First-principles data

At the transition-state theory on r²SCAN+rVV10 level, the reaction O-H* + SiH2(NEt2)2 → O-SiH2(NEt2)* + HNEt2 (SiH2(NEt2)2 = bis(diethylamino)silane) on methylated amorphous SiO2 (a model of SiOCH), with 2.8 Si-CH3 and 1.4 OH per nm² (1.45 nm² cell, gas at 10 Pa) (remark: this method missed its lab check on sticking probabilities; a higher saddle may lie on the way; one patch of a glass that a learned potential made; the slab may have a lower form) shows a log₁₀ of the net reaction rate per surface site (s⁻¹) at 150 °C, side reactions ignored of 2.2, a log₁₀ of the net reaction rate per surface site (s⁻¹) at 250 °C, side reactions ignored of 1.1, a log₁₀ of the net reaction rate per surface site (s⁻¹) at 350 °C, side reactions ignored of 0.4 and a log₁₀ of the net reaction rate per surface site (s⁻¹) at 450 °C, side reactions ignored of -0.2.

According to transition-state theory on ωB97M-V//r²SCAN+rVV10, the reaction [C2H5O]* + Ru(tmm)(CO)3 → [C2H5O]Ru(tmm)(CO)2* + CO (Ru(tmm)(CO)3 = tricarbonyl(trimethylenemethane)ruthenium) at a full inhibitor layer of ethanol (bound by EtOH + OH* → C2H5O* + H2O; 5.9 per nm²), less one molecule per cell, on OH-terminated amorphous HfO$_{2}$ (6.7 OH nm⁻²) (1.19 nm² cell, gas at 10 Pa) (remark: not checked against measurements; a higher saddle may lie on the way; from a constrained structure, not a true saddle; one patch of a glass that a learned potential made; the constraint may raise the top; with estimated vibrations) has a log₁₀ of the net reaction rate per surface site (s⁻¹) at 150 °C, side reactions ignored of -30.2, a log₁₀ of the net reaction rate per surface site (s⁻¹) at 250 °C, side reactions ignored of -24.5 and a log₁₀ of the net reaction rate per surface site (s⁻¹) at 350 °C, side reactions ignored of -20.6.

At the transition-state theory on rev-vdW-DF2//r²SCAN+rVV10 level, the reaction Mo(NtBu)2(NMe2)2 → Mo(NtBu)2(NMe2)* + NMe2* (Mo(NtBu)2(NMe2)2 = bis(tert-butylimido)bis(dimethylamido)molybdenum) at a full inhibitor layer of butanal (bound by butanal → C4H7O* + ½ H2; 4.0 per nm²) on clean W(110) (1.48 nm² cell, gas at 10 Pa) (remark: not checked against measurements; a structure isn't fully relaxed; from a constrained structure, not a true saddle; the final products' energy is unknown; the inhibitors move aside, over an unknown barrier; with estimated vibrations) shows a log₁₀ of the net reaction rate per surface site (s⁻¹) at 150 °C, side reactions ignored of -56.1, a log₁₀ of the net reaction rate per surface site (s⁻¹) at 250 °C, side reactions ignored of -46.7 and a log₁₀ of the net reaction rate per surface site (s⁻¹) at 350 °C, side reactions ignored of -40.2.

According to transition-state theory on HSE06-D3(BJ)//r²SCAN+rVV10, the reaction Mo(CO)6 → Mo(CO)5* + CO at a full inhibitor layer of benzenethiol (bound by PhSH + NH2* → C6H5S* + NH3; 3.4 per nm²), less one molecule per cell, on amorphous Si3N4 with 4.3 NH2 and 4.3 NH per nm² (1.16 nm² cell, gas at 10 Pa) (remark: not checked against measurements; an unconfirmed saddle; its edge-sharing tetrahedra may be unusually reactive; one patch of a glass that a learned potential made; the slab has a lower form; with estimated vibrations) has a log₁₀ of the net reaction rate per surface site (s⁻¹) at 150 °C, side reactions ignored of -12.3, a log₁₀ of the net reaction rate per surface site (s⁻¹) at 250 °C, side reactions ignored of -10.1 and a log₁₀ of the net reaction rate per surface site (s⁻¹) at 350 °C, side reactions ignored of -8.5.

According to transition-state theory on optB88-vdW//r²SCAN+rVV10, the reaction Mo(C6H6)2 → C12H11Mo* + H* (by C-H scission) on clean Ru(0001) (1.01 nm² cell, gas at 10 Pa) (remark: r2SCAN+rVV10 missed its lab check on sticking probabilities; a structure isn't fully relaxed; assumes that the H is carried off; crowded by its periodic images; the adsorbed molecule has a nearly broken bond) has a log₁₀ of the net reaction rate per surface site (s⁻¹) at 150 °C, side reactions ignored of 1.9, a log₁₀ of the net reaction rate per surface site (s⁻¹) at 250 °C, side reactions ignored of 3.9, a log₁₀ of the net reaction rate per surface site (s⁻¹) at 350 °C, side reactions ignored of 4.1 and a log₁₀ of the net reaction rate per surface site (s⁻¹) at 450 °C, side reactions ignored of 4.1.

According to transition-state theory on rev-vdW-DF2//r²SCAN+rVV10, the reaction Mo(NMe2)4 → C8H23MoN4* + H* (by C-H scission; Mo(NMe2)4 = tetrakis(dimethylamido)molybdenum) at a full inhibitor layer of acetylacetone (enol) (bound by Hacac → C5H7O2* + ½ H2; 3.3 per nm²), less one molecule per cell, on clean Mo(110) (1.54 nm² cell, gas at 10 Pa) (remark: not checked against measurements; an unconfirmed saddle; assumes that the H is carried off; with estimated vibrations) has a log₁₀ of the net reaction rate per surface site (s⁻¹) at 150 °C, side reactions ignored of -6.6, a log₁₀ of the net reaction rate per surface site (s⁻¹) at 250 °C, side reactions ignored of -6.4 and a log₁₀ of the net reaction rate per surface site (s⁻¹) at 350 °C, side reactions ignored of -6.2.

At the transition-state theory on r²SCAN+rVV10 level, the reaction N-H* + MoCp2H2 → N-MoH(C5H5)2* + H2 (MoCp2H2 = bis(cyclopentadienyl)dihydridomolybdenum) on AlN(0001), with NH2 on three in four of the top Al atoms and NH3 on the rest (1.00 nm² cell, gas at 10 Pa) (remark: this method missed its lab check on sticking probabilities; a higher saddle may lie on the way; an upper limit; other bonds change too; the polar slab has an unscreened field; with estimated vibrations) shows a log₁₀ of the net reaction rate per surface site (s⁻¹) at 150 °C, side reactions ignored of -35.6, a log₁₀ of the net reaction rate per surface site (s⁻¹) at 250 °C, side reactions ignored of -28.9, a log₁₀ of the net reaction rate per surface site (s⁻¹) at 350 °C, side reactions ignored of -24.3 and a log₁₀ of the net reaction rate per surface site (s⁻¹) at 450 °C, side reactions ignored of -21.0.

According to transition-state theory on HSE06-D3(BJ)//r²SCAN+rVV10, the reaction [C6H5N]H* + MoO2Cl2 → [C6H5N]MoO2Cl* + HCl at a full inhibitor layer of aniline (bound by aniline + OH* → C6H6N* + H2O; 4.5 per nm²), less one molecule per cell, on OH-terminated amorphous Al$_{2}$O$_{3}$ (7.2 OH nm⁻²) (1.11 nm² cell, gas at 10 Pa) (remark: not checked against measurements; one patch of a glass that a learned potential made; the slab has a lower form; with estimated vibrations) has a log₁₀ of the net reaction rate per surface site (s⁻¹) at 250 °C, side reactions ignored of -1.3, a log₁₀ of the net reaction rate per surface site (s⁻¹) at 400 °C, side reactions ignored of -1.3 and a log₁₀ of the net reaction rate per surface site (s⁻¹) at 550 °C, side reactions ignored of -1.3.

At the transition-state theory on rev-vdW-DF2//r²SCAN+rVV10 level, the reaction HfCl4 → HfCl3* + Cl* on clean Cu(100) (1.01 nm² cell, gas at 10 Pa) (remark: this method missed its lab check on sticking probabilities; the product can fall back, so it assumes a further step that takes 1 s) shows a log₁₀ of the net reaction rate per surface site (s⁻¹) at 150 °C, side reactions ignored of -2.4, a log₁₀ of the net reaction rate per surface site (s⁻¹) at 250 °C, side reactions ignored of -4.2, a log₁₀ of the net reaction rate per surface site (s⁻¹) at 350 °C, side reactions ignored of -5.5 and a log₁₀ of the net reaction rate per surface site (s⁻¹) at 450 °C, side reactions ignored of -6.3.

According to transition-state theory on ωB97M-V//r²SCAN+rVV10, the reaction O-H* + HfCpCl3 → O-HfCl3* + CpH (HfCpCl3 = trichloro(cyclopentadienyl)hafnium) on OH-terminated amorphous TiO$_{2}$ (4.1 OH nm⁻²) (1.46 nm² cell, gas at 10 Pa) (remark: r2SCAN+rVV10 missed its lab check on sticking probabilities; one patch of a glass that a learned potential made; with estimated vibrations) has a log₁₀ of the net reaction rate per surface site (s⁻¹) at 150 °C, side reactions ignored of -4.6, a log₁₀ of the net reaction rate per surface site (s⁻¹) at 250 °C, side reactions ignored of -1.3, a log₁₀ of the net reaction rate per surface site (s⁻¹) at 350 °C, side reactions ignored of 0.3 and a log₁₀ of the net reaction rate per surface site (s⁻¹) at 450 °C, side reactions ignored of 0.0.

At the transition-state theory on r²SCAN+rVV10 level, the reaction [C4H9S]* + Hf(NMe2)4 → NMe2* + [C4H9S]Hf(NMe2)3 (Hf(NMe2)4 = tetrakis(dimethylamido)hafnium) at a full inhibitor layer of butanethiol (bound by BuSH → C4H9S* + ½ H2; 5.6 per nm²) on TiN(100) (clean surface) (1.78 nm² cell, gas at 10 Pa) (remark: not checked against measurements; from a constrained structure, not a true saddle; its electronic state is in doubt; the final products' energy is unknown; the reference layer relaxed to a lower form; with estimated vibrations) shows a log₁₀ of the net reaction rate per surface site (s⁻¹) at 150 °C, side reactions ignored of -79.9, a log₁₀ of the net reaction rate per surface site (s⁻¹) at 250 °C, side reactions ignored of -66.1 and a log₁₀ of the net reaction rate per surface site (s⁻¹) at 350 °C, side reactions ignored of -56.6.

At the transition-state theory on optB88-vdW//r²SCAN+rVV10 level, the reaction C2H3O2* → C2H3O* + O* at a full inhibitor layer of acetic acid (bound by AcOH → C2H3O2* + ½ H2; 6.8 per nm²) on clean Co(0001) (1.47 nm² cell) (remark: r2SCAN+rVV10 missed its lab check on layers' densities and losses; faster ways of decomposing weren't searched; other bonds change too; the product can fall back, so it assumes a further step that takes 1 s; the products may lie far above their lowest places) shows a log₁₀ of the net reaction rate per surface site (s⁻¹) at 150 °C, side reactions ignored of -12.2, a log₁₀ of the net reaction rate per surface site (s⁻¹) at 250 °C, side reactions ignored of -9.9, a log₁₀ of the net reaction rate per surface site (s⁻¹) at 350 °C, side reactions ignored of -8.3 and a log₁₀ of the net reaction rate per surface site (s⁻¹) at 450 °C, side reactions ignored of -7.1.

According to transition-state theory on ωB97M-V//r²SCAN+rVV10, the reaction SiMe3(NMe2) → SiMe3* + NMe2* (opening one of the surface's Si-Si bonds; SiMe3(NMe2) = (dimethylamino)trimethylsilane) on H/Si(100)-(2×1) at one H per dimer atom (1.18 nm² cell, gas at 10 Pa) (remark: r2SCAN+rVV10 missed its lab check on sticking probabilities; the product can fall back, so it assumes a further step that takes 1 s; with estimated vibrations) has a log₁₀ of the net reaction rate per surface site (s⁻¹) at 150 °C, side reactions ignored of -22.2, a log₁₀ of the net reaction rate per surface site (s⁻¹) at 250 °C, side reactions ignored of -18.3, a log₁₀ of the net reaction rate per surface site (s⁻¹) at 350 °C, side reactions ignored of -15.8 and a log₁₀ of the net reaction rate per surface site (s⁻¹) at 450 °C, side reactions ignored of -15.3.

According to transition-state theory on rev-vdW-DF2//r²SCAN+rVV10, the reaction pyridine → C5H4N* + H* (by C-H scission) on disordered RuO$_{2}$/Ru(0001) with 3.8 OH nm⁻², a stand-in for ruthenium's native oxide (1.57 nm² cell, gas at 10 Pa) (remark: this method missed its lab check on sticking probabilities; includes a rearrangement of the surface; its electronic state is in doubt; one patch of a glass that a learned potential made; the product can fall back, so it assumes a further step that takes 1 s; with estimated vibrations) has a log₁₀ of the net reaction rate per surface site (s⁻¹) at 150 °C, side reactions ignored of -13.4, a log₁₀ of the net reaction rate per surface site (s⁻¹) at 250 °C, side reactions ignored of -12.1, a log₁₀ of the net reaction rate per surface site (s⁻¹) at 350 °C, side reactions ignored of -12.3 and a log₁₀ of the net reaction rate per surface site (s⁻¹) at 450 °C, side reactions ignored of -12.5.

According to transition-state theory on HSE06-D3(BJ)//r²SCAN+rVV10, the reaction Ru(C6H6)(chd) → Ru(C6H6)* + chd (Ru(C6H6)(chd) = (benzene)(1,3-cyclohexadiene)ruthenium) on amorphous WO$_{3}$ with 4.1 × 10¹⁴ OH/cm² (model of W native oxide) (1.46 nm² cell, gas at 10 Pa) (remark: r2SCAN+rVV10 missed its lab check on sticking probabilities; a lower path may exist; from a constrained structure, not a true saddle; its electronic state is in doubt; may be too low, as electrons probably enter the slab's coarsely sampled conduction band; one patch of a glass that a learned potential made; with estimated vibrations) has a log₁₀ of the net reaction rate per surface site (s⁻¹) at 150 °C, side reactions ignored of -9.6, a log₁₀ of the net reaction rate per surface site (s⁻¹) at 250 °C, side reactions ignored of -8.1, a log₁₀ of the net reaction rate per surface site (s⁻¹) at 350 °C, side reactions ignored of -7.0 and a log₁₀ of the net reaction rate per surface site (s⁻¹) at 450 °C, side reactions ignored of -6.2.

At the transition-state theory on rev-vdW-DF2//r²SCAN+rVV10 level, the reaction O-[C6H11]* + HfCl4 → O-HfCl3* + [C6H11]Cl at a full inhibitor layer of 3-hexyne (bound by hexyne + H* → C6H11*; 2.7 per nm²) on amorphous MoO$_{3}$, OH coverage 4.1 nm⁻² (native MoOx model) (1.46 nm² cell, gas at 10 Pa) (remark: not checked against measurements; from a constrained structure, not a true saddle; its electronic state is in doubt; one patch of a glass that a learned potential made; other bonds change too; with estimated vibrations) shows a log₁₀ of the net reaction rate per surface site (s⁻¹) at 150 °C, side reactions ignored of -0.8, a log₁₀ of the net reaction rate per surface site (s⁻¹) at 250 °C, side reactions ignored of -0.7 and a log₁₀ of the net reaction rate per surface site (s⁻¹) at 350 °C, side reactions ignored of -0.7.